First-principles data

Crystal; Symmetry; System; Functional; Remark; Result
Cd6S2SeTe3; P3m1, No. 156; -; PBEsol; -; "VRH shear modulus G 14.43 GPa; polycrystalline Young's modulus (Hill) 39.28 GPa; single-crystal elastic constant C11 70.00 GPa; single-crystal elastic constant C12 37.14 GPa; single-crystal elastic constant C13 33.21 GPa; single-crystal elastic constant C33 77.43 GPa"
In2Sc2N; R-3m, No. 166; -; rVV10; doubtful: it includes the strain energy of another functional's geometry; enthalpy of formation -0.93 eV/atom
CuNi7; Fm-3m, No. 225; -; OFR2; -; magnetic moment per atom 0.49 μ_B/atom
B2NP; P-4m2, No. 115; at 2 GPa; r2SCAN-L; -; atomic volume 8.6 Å^3/atom
In2AgIr; Pmmm, No. 47; in the IrRhIn2 lattice; SOGGA; -; "density of electronic states g(E) within roughly 0.2 eV on either side of the Fermi level 0.335 states/eV per atom; average Fermi velocity 7.109 10⁵ m/s"
PbSrBa2S4; P2/m, No. 10; in the Ba2SrPbSe4 lattice; PBEsol; -; "softest optical mode frequency at q = 0 (negative if unstable) -25.42 1/cm; average high-frequency dielectric constant 5.927; mean long-wavelength refractive index 2.434"
ThMgRb2Se4; P2/m, No. 10; -; r2SCAN; -; "softest optical mode frequency at q = 0 (negative if unstable) 53.95 1/cm; average high-frequency dielectric constant 4.785; mean long-wavelength refractive index 2.187"
Hf5ZrO6; P-6; -; PBEsol; -; density of electronic states g(E) within roughly 0.4 eV on either side of the Fermi level 0.064 states/eV per atom
Ga2ZnMgSr; I-4m2, No. 119; at 4 GPa; r2SCAN; -; density of electronic states g(E) within roughly 0.2 eV on either side of the Fermi level 0.374 states/eV per atom
RaP2O6; P-31m; -; HSE06; -; calculated band gap 5.94 eV
Ru3ZrSi2; P6/mmm, No. 191; -; PET-OMat-S (machine-learned potential); -; "VRH shear modulus G 90.57 GPa; polycrystalline Young's modulus (Hill) 236.2 GPa; single-crystal elastic constant C11 294.3 GPa; single-crystal elastic constant C12 127.4 GPa; single-crystal elastic constant C13 158.9 GPa; single-crystal elastic constant C33 341.5 GPa"
ZnMgSe2; P3m1, No. 156; at 3 GPa; HSE06+BSE; -; BSE refractive index at 589 nm 2.651
Sn4PbSeTe4; I4mm, No. 107; biaxial ε∥ = +2%, (100) plane; r2SCAN; -; atomic volume 33.3 Å^3/atom
Al4SbAs3; P21, No. 4; -; PET-OMAD-S+D3(BJ) (machine-learned potential); -; softest optical mode frequency at q = 0 (negative if unstable) 64.38 1/cm
Mg4Rb2KCsP4; I4mm, No. 107; biaxial ε∥ = -1%, (100) plane; PBEsol; -; "strain energy 1.082 meV per atom; average in-plane stress (σxx + σyy)/2 (tensile > 0) -0.676 GPa"
wurtzite ZnO; P63mc; -; HSE06; -; softest optical mode frequency at q = 0 (negative if unstable) 99.18 1/cm
Al4AsSb3; P3m1; -; HSE06; -; calculated lowest direct bandgap 0.922 eV
V3WN4; Pmm2, No. 25; -; r2SCAN; -; enthalpy of formation -1.14 eV/atom
SnInAgTe4; I-4, No. 82; -; LDA; without LO-TO splitting; highest phonon wavenumber at q = 0 (without LO–TO splitting) 187 1/cm
In2SrI4; C2/m, No. 12; at 2 GPa; r2SCAN; -; "softest optical mode frequency at q = 0 (negative if unstable) 28.95 1/cm; average high-frequency dielectric constant 5.508; mean long-wavelength refractive index 2.347"
RbK2H2F; I4/mmm; -0.75% biaxial strain in the (001) plane; MS1; -; atomic volume 22.9 Å^3/atom
SnGe5; Imm2; +4.5% biaxial strain in the (010) plane, other dimensions held; PET-MAD-S 1.6 (machine-learned potential); -; softest optical mode frequency at q = 0 (negative if unstable) 72.70 1/cm
full-Heusler Co2TiGe; -; (110) biaxial strain, ε∥ = +2%, ε⊥ = 0; PET-OMat-S (machine-learned potential); -; "strain energy 12.26 meV per atom; average in-plane stress (σxx + σyy)/2 (tensile > 0) 7.571 GPa"
Zn2AuMgSe4; I-42m, No. 121; -; HSE06; -; density of electronic states g(E) within roughly 0.2 eV on either side of the Fermi level 0.512 states/eV per atom
B7P2Bi3Sb2; R3m, No. 160; at 2.5 GPa; r2SCAN; -; volume strain εV -2.280 %
Bi2InTlS4; R-3m, No. 166; superlattice with a 1 + 1 repeat; PBEsol; -; "VRH shear modulus G 24.28 GPa; polycrystalline Young's modulus (Hill) 61.98 GPa; single-crystal elastic constant C11 86.43 GPa; single-crystal elastic constant C12 26.49 GPa; single-crystal elastic constant C13 34.61 GPa; single-crystal elastic constant C33 56.86 GPa"
HgPb5S6; P-3m1, No. 164; -; PBEsol; -; enthalpy of formation -0.47 eV/atom
Sr2N2Cl; C2/c, No. 15; biaxial ε∥ = -3%, (001) plane; PBEsol; -; atomic volume 18.5 Å^3/atom
Ti2Ge; I4/mcm; -; PBEsol+DMFT; -; "maximum dynamically screened moment of a d shell in the paramagnetic state 0.094 Bohr magnetons; max. d-shell μ_inst 1.650 Bohr magnetons; QP mass enhancement 1.183"
SnPd2Mg; Fm-3m, No. 225; -; BEEF-vdW; -; calculated band gap 0.00 eV
CuGaC4P4; P-43m; -; r2SCAN; -; effective mass of electrons 1.37 m₀
Sn2Ir2Mg; P-3m1, No. 164; -; PET-OMat-S (machine-learned potential); -; incompressibility 118 GPa